Calculated properties

* In₃AlAs₄ (R3m), under biaxial strain of +0.75% in the (0001) plane: CHGNet 0.3.0+D3(BJ) (machine-learned potential) strain energy per atom 0.248 meV atom⁻¹, mean in-plane normal stress in the tension-positive convention 0.188 GPa
* Mg4GeSiO8 (P3m1), +1.6% uniaxial strain along [0001], other dimensions held: rigid-ion Morse (force field) strain energy per atom 2.708 meV atom⁻¹, uniaxial tensile stress (negative in compression) 4.840 GPa
* tetragonal Mg₂TiO₄, under biaxial strain of -3% in the (001) plane: PET-OMat-S (machine-learned potential) strain energy per atom 12.52 meV atom⁻¹, mean in-plane normal stress in the tension-positive convention -6.256 GPa
* 3R-MoS₂, under biaxial strain of +0.75% in the (0001) plane: SevenNet-l3i5+D3(BJ) (machine-learned potential) strain energy per atom 1.621 meV atom⁻¹, mean in-plane normal stress in the tension-positive convention 1.960 GPa
* BaSrW2O8 (I-4), +1.5% biaxial strain in the (001) plane: PET-OMat-S (machine-learned potential) strain energy per atom 2.438 meV atom⁻¹, mean in-plane normal stress in the tension-positive convention 1.527 GPa
* BN (F4̄3m), +3% uniaxial strain parallel to [111]: GFN1-xTB (tight binding) strain energy per atom 14.82 meV atom⁻¹, uniaxial tensile stress (negative in compression) 26.21 GPa
* layered α-LiAlO₂, +2.4% (0001) biaxial strain, out-of-plane dimension fixed: rigid-ion Morse (force field) strain energy per atom 15.31 meV atom⁻¹, mean in-plane normal stress in the tension-positive convention 12.17 GPa
* TiSiN₂O (Cc), -1% uniaxial strain parallel to [001]: SevenNet-0 (machine-learned potential) strain energy per atom 0.540 meV atom⁻¹, uniaxial tensile stress (negative in compression) -1.174 GPa
* WMoO₆ (Cmm2), +0.5% uniaxial strain parallel to [010]: PBE strain energy per atom 0.132 meV atom⁻¹, uniaxial tensile stress (negative in compression) 0.604 GPa
* Ge3SiO8 (P2), +4.5% uniaxial strain along [100], other dimensions held: rigid-ion Morse (force field) strain energy per atom 24.62 meV atom⁻¹, uniaxial tensile stress (negative in compression) 18.53 GPa
* CoNi₃Si₈ (Pmmm), under +2.25% shear between [001] and [100]: LDA strain energy per atom 0.537 meV atom⁻¹, shear stress 0.696 GPa
* pseudobrookite MgTi₂O₅, under biaxial strain of +1% in the (001) plane: GFN1-xTB (tight binding) strain energy per atom 1.659 meV atom⁻¹, mean in-plane normal stress in the tension-positive convention 2.631 GPa
* SnGeS₂Se₂ (Pm), +0.8% uniaxial strain parallel to [001]: PBE+D3(BJ) strain energy per atom 0.486 meV atom⁻¹, uniaxial tensile stress (negative in compression) 0.863 GPa
* Ti₄WC₅ (R3̄m), under biaxial strain of -0.8% in the (0001) plane: MACE-MPA-0 (machine-learned potential) strain energy per atom 2.442 meV atom⁻¹, mean in-plane normal stress in the tension-positive convention -4.864 GPa
* PbSiGe₂ (P3m1), +3% (0001) biaxial strain, out-of-plane dimension fixed: PET-OMAD-S (machine-learned potential) strain energy per atom 16.88 meV atom⁻¹, mean in-plane normal stress in the tension-positive convention 3.186 GPa
* SnGe₂Si₂ (Cm), under biaxial strain of +1% in the (001) plane: r²SCAN strain energy per atom 2.090 meV atom⁻¹, mean in-plane normal stress in the tension-positive convention 1.462 GPa
* WSSe (P3̄m1), +1.5% uniaxial strain parallel to [112̄0]: optB88-vdW strain energy per atom 2.697 meV atom⁻¹, uniaxial tensile stress (negative in compression) 2.818 GPa
* WMoSe4, sheet, +0.5% biaxial strain in its plane: Stillinger-Weber (force field) strain energy per atom 0.671 meV atom⁻¹, mean in-plane stress (σ_xx + σ_yy)/2 (negative in compression) 0.696 N/m
* HfZrTi2O8 (P-4m2), -2.4% biaxial strain in the (110) plane: PET-OMAD-S (machine-learned potential) strain energy per atom 8.874 meV atom⁻¹, mean in-plane normal stress in the tension-positive convention -4.684 GPa
* hexagonal InN, +1.5% (0001) biaxial strain, out-of-plane dimension fixed: PBEsol strain energy per atom 6.389 meV atom⁻¹, mean in-plane normal stress in the tension-positive convention 4.487 GPa
* LaH₂F (P6/mmm), under uniaxial strain of +1.6% in the [112̄0] direction, other dimensions fixed: SevenNet-0 (machine-learned potential) strain energy per atom 1.596 meV atom⁻¹, uniaxial tensile stress (negative in compression) 1.824 GPa
* La2Ti2O7 (Cmc21), -1% biaxial strain in the (010) plane: PBEsol strain energy per atom 2.940 meV atom⁻¹, mean in-plane normal stress in the tension-positive convention -3.859 GPa
* InBSb2 (P3m1), -1.6% biaxial strain in the (11-20) plane: MACE-MPA-0 (machine-learned potential) strain energy per atom 3.851 meV atom⁻¹, mean in-plane normal stress in the tension-positive convention -1.491 GPa
* KYF₄ (R3̄m), under uniaxial strain of -3.6% in the [112̄0] direction, other dimensions fixed: PET-MAD-S 1.6 (machine-learned potential) strain energy per atom 7.580 meV atom⁻¹, uniaxial tensile stress (negative in compression) -4.377 GPa
* TaCrP₈ (C2), +2% (001) biaxial strain, out-of-plane dimension fixed: PET-OMat-S (machine-learned potential) strain energy per atom 12.91 meV atom⁻¹, mean in-plane normal stress in the tension-positive convention 5.992 GPa
* HfS₂, isolated sheet, +3% equibiaxial in-plane strain: PBE strain energy per atom 19.03 meV atom⁻¹, mean in-plane stress (σ_xx + σ_yy)/2 (negative in compression) 2.549 N/m
* alpha-cristobalite SiO2 (P41212), +1.2% biaxial strain in the (001) plane: revPBE+D3(BJ) strain energy per atom 0.999 meV atom⁻¹, mean in-plane normal stress in the tension-positive convention 0.680 GPa
* PbTiN₂ (P4/nmm), -3.6% (100) biaxial strain, out-of-plane dimension fixed: r²SCAN strain energy per atom 39.11 meV atom⁻¹, mean in-plane normal stress in the tension-positive convention -12.71 GPa
* 3C-SiC (F-43m), +2% biaxial strain in the (111) plane: Tersoff (force field) strain energy per atom 14.70 meV atom⁻¹, mean in-plane normal stress in the tension-positive convention 10.96 GPa
* In2GaAsSb2 (Pmn21), +2.4% uniaxial strain along [100], other dimensions held: PBEsol strain energy per atom 4.323 meV atom⁻¹, uniaxial tensile stress (negative in compression) 1.943 GPa
* CrGa₄ (C2/m), under biaxial strain of +1% in the (001) plane: PET-OMat-S (machine-learned potential) (remark: doubtful: it relaxed to a cell whose proportions differ from the given one's by over 8%) strain energy per atom 1.566 meV atom⁻¹, mean in-plane normal stress in the tension-positive convention 1.585 GPa
* ZnHgI₄ (P4̄m2), -1.6% uniaxial strain parallel to [100]: PBE+D3(BJ) strain energy per atom 0.977 meV atom⁻¹, uniaxial tensile stress (negative in compression) -0.523 GPa